{"formula": "Y4Pd3Ge", "sg": "Pmm2", "xc": "r²SCAN", "density of states N(E) averaged over approximately EF ± 0.4 eV [states/eV per atom]": 0.648}
{"formula": "Sn2SbTeSe3", "sg": "C2", "xc": "r²SCAN", "density of states N(E) averaged over approximately EF ± 0.4 eV [states/eV per atom]": 0.323, "enthalpy of mixing ΔH_mix from the Fdd2 end members Sn2SbSe4 and Sn2SbTe4 [meV per atom]": 3.073}
{"formula": "Y2Sc4Sn3O2", "sg": "I4/mmm", "xc": "r²SCAN", "density of states N(E) averaged over approximately EF ± 0.4 eV [states/eV per atom]": 0.508}
{"formula": "BaAu2Sn", "sg": "P63/mmc", "case": "Cu atom occupying an Au lattice site, x_Cu = 6.25%", "xc": "r2SCAN+SOC", "density of states N(E) averaged over approximately EF ± 0.4 eV [states/eV per atom]": 0.448}
{"formula": "Ir2RhCo4Ni", "sg": "P4/mmm", "case": "neutral Ir vacancy (next to 8 Co and 4 Ni), calculated in a cell of 32 atoms", "xc": "LDA", "density of states N(E) averaged over approximately EF ± 0.4 eV [states/eV per atom]": 1.661, "spin polarization near the Fermi level [%]": -15.50, "net spin magnetisation per cell [μB]": 27.08, "maximum site-projected spin moment [μB]": 1.530}
{"formula": "Cu2HgGeS2Te2", "sg": "Fmm2", "case": "Zn atom occupying a Cu lattice site, 1 in every 8 substituted", "xc": "r2SCAN-L", "density of states N(E) averaged over approximately EF ± 0.4 eV [states/eV per atom]": 0.159}
{"formula": "Fe4PtPd", "sg": "F-43m", "case": "Au substituting for Fe, 25% Au", "xc": "r²SCAN", "density of states N(E) averaged over approximately EF ± 0.4 eV [states/eV per atom]": 0.541, "spin polarization near the Fermi level [%]": -48.05, "net spin magnetisation per cell [μB]": 9.536, "maximum site-projected spin moment [μB]": 3.069}
{"formula": "ZrTiGe", "sg": "I4/mmm", "case": "Hf atom occupying a Ti lattice site, 1 in every 10 substituted", "xc": "r2SCAN-L", "density of states N(E) averaged over approximately EF ± 0.4 eV [states/eV per atom]": 0.965}
{"formula": "Ca2Pd3Bi", "sg": "R-3m", "xc": "rev-vdW-DF2", "density of states N(E) averaged over approximately EF ± 0.4 eV [states/eV per atom]": 0.457, "isotropic shear modulus μ (Hill approximation) [GPa]": 28.06, "polycrystalline Young's modulus (Hill) [GPa]": 75.32, "single-crystal elastic constant C11 [GPa]": 127.3, "single-crystal elastic constant C12 [GPa]": 47.56, "single-crystal elastic constant C13 [GPa]": 61.28}
{"formula": "LaCu7O12", "sg": "Im-3", "case": "Cd substituting for Cu (6-fold site), 1 in 14", "xc": "r²SCAN", "density of states N(E) averaged over approximately EF ± 0.4 eV [states/eV per atom]": 0.352}
{"formula": "La2RhAu3Zn4", "sg": "P-4m2", "case": "neutral antisite Zn on the Au sublattice (4-fold site), calculated in a cell of 30 atoms", "xc": "HSE06", "density of states N(E) averaged over approximately EF ± 0.4 eV [states/eV per atom]": 0.482}
{"formula": "Ca4Ga2N", "sg": "I41/amd", "xc": "WC", "density of states N(E) averaged over approximately EF ± 0.4 eV [states/eV per atom]": 0.379}
{"formula": "SrRu2P2", "sg": "I4/mmm", "case": "Ir substituting for Ru, 1 in 10", "xc": "r2SCAN-L", "density of states N(E) averaged over approximately EF ± 0.4 eV [states/eV per atom]": 0.330}
{"formula": "NbRuRhPt", "sg": "Pmmm", "case": "neutral Rh vacancy, calculated in a cell of 32 atoms", "xc": "v2-sregTM", "density of states N(E) averaged over approximately EF ± 0.4 eV [states/eV per atom]": 0.659}
{"formula": "D019 titanium trialuminide", "case": "neutral Al vacancy, calculated in a cell of 48 atoms", "xc": "MVS", "density of states N(E) averaged over approximately EF ± 0.4 eV [states/eV per atom]": 0.478}
{"formula": "La2Pt3As", "sg": "Fmmm", "case": "Bi atom occupying an As lattice site, 1 in every 6 substituted", "xc": "HSE06", "density of states N(E) averaged over approximately EF ± 0.4 eV [states/eV per atom]": 0.353}
{"formula": "PdAgF6", "sg": "P-1", "xc": "HSE06", "remark": "doubtful: the average over energy may be far from the value at the Fermi level itself, and can even change the other way", "density of states N(E) averaged over approximately EF ± 0.4 eV [states/eV per atom]": 0.333}
{"formula": "B2 VRu", "sg": "Pm-3m", "case": "Ca atom occupying a vanadium lattice site, x_Ca = 12.5%", "xc": "TM", "density of states N(E) averaged over approximately EF ± 0.4 eV [states/eV per atom]": 1.087, "spin polarization near the Fermi level [%]": 33.22, "net spin magnetisation per cell [μB]": 3.568, "maximum site-projected spin moment [μB]": 0.778}
{"formula": "Fe2CoGaC", "sg": "P2/m", "case": "Zn atom occupying a Ga lattice site, 1 in every 6 substituted", "xc": "r2SCAN+rVV10", "density of states N(E) averaged over approximately EF ± 0.4 eV [states/eV per atom]": 0.591, "spin polarization near the Fermi level [%]": -40.30, "net spin magnetisation per cell [μB]": 31.67, "maximum site-projected spin moment [μB]": 2.185}
{"formula": "ScNi2Au", "sg": "P4/mmm", "case": "neutral antisite Au on the Ni sublattice, calculated in a cell of 32 atoms", "xc": "HSE06", "density of states N(E) averaged over approximately EF ± 0.4 eV [states/eV per atom]": 0.318}
{"formula": "Nb2W6Mo3", "sg": "C2/m", "xc": "r²SCAN", "density of states N(E) averaged over approximately EF ± 0.4 eV [states/eV per atom]": 0.457}
{"formula": "ordered YAs0.75Sb0.25", "sg": "Cmmm", "case": "Te atom occupying a Sb lattice site, 1 in every 4 substituted", "xc": "LDA", "density of states N(E) averaged over approximately EF ± 0.4 eV [states/eV per atom]": 0.146}
{"formula": "Y2CrAgC", "sg": "P4/mmm", "case": "neutral Ag vacancy, calculated in a cell of 30 atoms", "xc": "r²SCAN", "density of states N(E) averaged over approximately EF ± 0.4 eV [states/eV per atom]": 0.438, "spin polarization near the Fermi level [%]": -8.21, "net spin magnetisation per cell [μB]": 16.8, "maximum site-projected spin moment [μB]": 2.524}
{"formula": "ZrRhZnIn", "sg": "F-43m", "case": "Ta substituting for Zr, 1 in 8", "xc": "HSEsol", "density of states N(E) averaged over approximately EF ± 0.4 eV [states/eV per atom]": 0.198}